extra O atom at an interstitial site near the amorphous SiO₂/amorphous InGaZnO₄ interface, 3.0 Å into the amorphous InGaZnO4 from interface 2, bonded to 1 In + 1 O at charge +1, bonded to 3 In at charge -2 | TASK (remark: one site in one model; a metastable level in HSE06; the glass itself may hold the carrier; includes a wider rearrangement of the stack; the same calculation in HSE06 missed its lab check) | transition level above valence band of amorphous InGaZnO4 (0/-1) 2.06 eV
electron-impact polar dissociation of NiBr gas to Br⁻ + Ni⁺ | PBE0-D3(BJ)//ωB97X-D3(BJ) (remark: not checked against measurements) | thermochemical threshold energy at 0 K 7.87 eV
underdense amorphous InGaZnO₄ of density 5.24 g/cm³, O atom (bonded to 2 In, 1 Ga and 1 Zn; to 2 In and 2 Zn without the defect; 2.02 Å from the defect) at an O vacancy holding one H (charge +1; as H on metal; the missing O was bonded to 2 In and 1 Ga; nearest metals In at 2.0 Å, Ga at 2.0 Å, In at 2.1 Å, Ga at 3.0 Å and In at 3.5 Å) | HSE06 on r2SCAN geometries (remark: such values missed their lab check; a learned potential made the glass) | quadrupole coupling C_Q of ¹⁷O 2.73 MHz
diamond-cubic germanium in No. 227, Sb–C complex (SbGe–CGe), at the measured lattice, charge +1, atom: Sb with 1 C at 2.27 Å and 3 Ge at 2.67 Å, part of the defect | PBEsol ΔSCF on r2SCAN geometries (remark: such values missed their lab check, which had only other elements; one k-point can split like atoms by about 0.3 eV; less sure, as charge may have moved towards the hole) | core-level Sb 3d binding-energy shift (relative to Sb on Ge's site at charge +1) 0.25 eV
H atom transfer from adsorbed SiH₂OH to the Si-terminated (112) surface of tetragonal WSi₂, leaving SiHOH* | r2SCAN+rVV10//rev-vdW-DF2 (remark: the same calculation in rev-vdW-DF2 missed its lab check) | activation barrier from the adsorbed reactant 0.85 eV
In-Ga-Zn oxide (amorphous, 1:1:4 metal atomic ratio), O atom (bonded to 1 In, 1 Ga and 2 Zn; to 2 In and 2 Zn without the defect; 2.63 Å from the defect) at interstitial H (charge -1; as a hydroxyl; nearest metals Ga at 2.5 Å, In at 2.5 Å, In at 2.6 Å, In at 2.7 Å and Zn at 2.8 Å) | HSE06 on r2SCAN geometries (remark: such values missed their lab check; a learned potential made the glass; it may ionize in a larger cell; metals trap two of the electrons, and in HSE06 such forms are almost never as stable as charge +1; includes a lasting rearrangement of the glass) | quadrupole coupling C_Q of ¹⁷O -1.99 MHz
hydroxylated monoclinic ZrO2(-111), with 4.5 bridging OH per nm², reaction O-Zr(NMe2)3* + O3 → O-Zr(NMe2)2(NMeCH2-OOOH)* (oxidant's insertion; following O-H* + Zr(NMe2)4 → O-Zr(NMe2)3* + HNMe2; the grafted Zr is bonded to two O of the surface), 1.33 nm² cell | transition-state theory on rev-vdW-DF2//r2SCAN+rVV10 (remark: not checked against measurements; a higher saddle may lie on the way; a lower path may exist; an electron probably moves on adsorption; one determinant describes ozone poorly; the surface has already gained unpaired spins) | log10 of the rate constant of crossing the barrier in s⁻¹ (from the adsorbed state, 100 °C) 1.9 | log10 of the rate constant of crossing the barrier in s⁻¹ (from the adsorbed state, 200 °C) 4.4 | log10 of the rate constant of crossing the barrier in s⁻¹ (from the adsorbed state, 300 °C) 6.1 | log10 of the rate constant of crossing the barrier in s⁻¹ (from the adsorbed state, 400 °C) 7.3
hydroxylated α-Al₂O₃(0001) surface with 15.3 bridging OH groups per nm², band of the O-H stretch of OH bonded to two Al (the higher in wavenumber of 2 such; 2 modes per cell) at the reacting site before the step O-H* + SiH2Cl2 → O-SiH2Cl* + HCl, 1.4 nm² cell | r2SCAN+rVV10 | mean length of the stretching bonds 0.957 Å | Cartesian force constant between the bond's two atoms (along the bond) 51.1 eV/Å²
wurtzite GaN doped with Si (6.25% of cation sites), charge-compensated by cation vacancies (2.08% of cation sites), stress-free, one quasi-random Ga44Si3N48 cell, uniform polarization reversal through the layered hexagonal structure | HSE06 on r2SCAN+rVV10 geometries | theoretical band gap (at the transition state) 2.63 eV
gaseous WF3⁻, triplet, anion of: tungsten trifluoride | PBE0-D3(BJ)//ωB97X-D3(BJ) | electronic energy of the quintet relative to the triplet 0.30 eV
reaction WHCp2* → WH(Cp)* + (Cp)* on W(110) | harmonic transition-state theory on optB88-vdW//rev-vdW-DF2 (remark: the same calculation in rev-vdW-DF2 missed its lab check on barriers) | log10 of the forward rate constant in s⁻¹ (200 °C) 10.7 | log10 of the forward rate constant in s⁻¹ (300 °C) 11.0 | log10 of the forward rate constant in s⁻¹ (400 °C) 11.3 | log10 of the backward rate constant in s⁻¹ (300 °C, per site at unit coverages) 8.3
the gas-phase ion-pair formation e⁻ + TiF4(NH3) → TiF4⁻ + NH3⁺ + e⁻ | PBE0-D3(BJ)//ωB97X-D3(BJ) (remark: not checked against measurements) | thermochemical threshold energy at 0 K 9.18 eV